Calculated properties

LDA predicts that a neutral vacant O site (6-fold site) in orthorhombic Sr2Fe3O3S2 (#55) (cell size N_atoms = 40) has an electronic density of states near the Fermi level (within about 0.4 eV) of 0.633 states/eV per atom, a spin polarization around the Fermi energy of -50.96 %, a net spin magnetic moment per cell of 41.2 μ_B and a largest atomic spin magnetic moment of 3.119 μ_B. SCAN+rVV10 gives trigonal RuCoCu2Al6 (#156) an electronic density of states near the Fermi level (within about 0.4 eV) of 0.388 states/eV per atom. HISS gives a neutral vacant Cu site (site 1 of 7) in orthorhombic Cu14ZnSn (#38) (cell size N_atoms = 48) an electronic density of states near the Fermi level (within about 0.4 eV) of 0.223 states/eV per atom. r2SCAN gives In substituting for Nb in Nb2C (P-3m1) (1 in 18) an electronic density of states near the Fermi level (within about 0.4 eV) of 0.401 states/eV per atom. optB88-vdW predicts that Li substituting for Pd in CaPd4Ge2 (P42/mnm) (1 in 16) has an electronic density of states near the Fermi level (within about 0.4 eV) of 0.454 states/eV per atom. r2SCAN predicts that a neutral vacant Pt site in orthorhombic Fe2Pt (#62) (cell size N_atoms = 24) has an electronic density of states near the Fermi level (within about 0.4 eV) of 0.686 states/eV per atom, a spin polarization around the Fermi energy of -61.25 %, a net spin magnetic moment per cell of 50.63 μ_B and a largest atomic spin magnetic moment of 3.195 μ_B. HSE06 predicts that hexagonal Y8Ru (#189) has an electronic density of states near the Fermi level (within about 0.4 eV) of 0.962 states/eV per atom. r2SCAN predicts that a Zn substitutional on Pd in tetragonal MnPd2Ga (#123) (1 out of 16) has an electronic density of states near the Fermi level (within about 0.4 eV) of 0.435 states/eV per atom, a spin polarization around the Fermi energy of -30.62 %, a net spin magnetic moment per cell of 34.21 μ_B and a largest atomic spin magnetic moment of 4.059 μ_B. PBEsol predicts that Mn substituting for W in ZrWCoSi2 (I-4m2) (1 in 5) has an electronic density of states near the Fermi level (within about 0.4 eV) of 0.857 states/eV per atom, a spin polarization around the Fermi energy of -19.45 %, a net spin magnetic moment per cell of 6.176 μ_B and a largest atomic spin magnetic moment of 1.931 μ_B. r2SCAN gives Sr substituting for Ba (7-fold site) in Ba3Zn3Ga (P-1) (1 in 12) an electronic density of states near the Fermi level (within about 0.4 eV) of 0.777 states/eV per atom. r²SCAN+rVV10 predicts that a neutral vacant In site in cubic ZrIn6 (#225) (cell size N_atoms = 28) has an electronic density of states near the Fermi level (within about 0.4 eV) of 0.469 states/eV per atom. PBEsol predicts that a Pt substitutional on Ni (site 3 of 4) in tetragonal PdNi7 (#123) (14.3% Pt doping) has an electronic density of states near the Fermi level (within about 0.4 eV) of 1.520 states/eV per atom, a spin polarization around the Fermi energy of -57.52 %, a net spin magnetic moment per cell of 4.526 μ_B and a largest atomic spin magnetic moment of 0.751 μ_B. MS1 predicts that orthorhombic Nb2MnFe2Al (#63) has an electronic density of states near the Fermi level (within about 0.4 eV) of 0.725 states/eV per atom, a spin polarization around the Fermi energy of 17.04 % and a largest atomic spin magnetic moment of 2.146 μ_B. r²SCAN+rVV10 predicts that a S substitutional on Se (site 2 of 4) in trigonal TaWSe2Te2 (#156) (1 out of 12) has an electronic density of states near the Fermi level (within about 0.4 eV) of 0.392 states/eV per atom. PBEsol gives cubic TaZn7 (#225) an electronic density of states near the Fermi level (within about 0.4 eV) of 0.334 states/eV per atom. PBEsol predicts that rhombohedral Cd2Zn3O5 (#166) has an electronic density of states near the Fermi level (within about 0.4 eV) of 0.206 states/eV per atom. HSE06 gives a Ru substitutional on Rh in cubic Rh2CuSi (#225) (1 out of 16) an electronic density of states near the Fermi level (within about 0.4 eV) of 0.292 states/eV per atom. PBEsol gives a neutral vacant Ru site (next to 6 Ru, 6 Ti and 2 Zn) in orthorhombic Ti5Ru6Zn (#71) (cell size N_atoms = 24) an electronic density of states near the Fermi level (within about 0.4 eV) of 0.514 states/eV per atom. r2SCAN gives monoclinic In5GeSeS3 (#8) an electronic density of states near the Fermi level (within about 0.4 eV) of 0.242 states/eV per atom. PBEsol gives a Mg substitutional on In (next to 4 In and 8 Zr) in orthorhombic Zr5In3 (#65) (16.7% Mg doping) an electronic density of states near the Fermi level (within about 0.4 eV) of 0.912 states/eV per atom. r²SCAN+SOC predicts that Hf2BN (Cmcm) has an electronic density of states near the Fermi level (within about 0.4 eV) of 0.285 states/eV per atom. GAM gives an Al substitutional on Ge in tetragonal YZrGe (#139) (1 out of 10) an electronic density of states near the Fermi level (within about 0.4 eV) of 1.058 states/eV per atom. PBEsol gives a Cu substitutional on Mg in orthorhombic Sr4Mg3 (#65) (1 out of 12) an electronic density of states near the Fermi level (within about 0.4 eV) of 1.045 states/eV per atom. MS-PBEl predicts that trigonal Sc3CoAl3Sn2 (#157) has an electronic density of states near the Fermi level (within about 0.4 eV) of 0.425 states/eV per atom.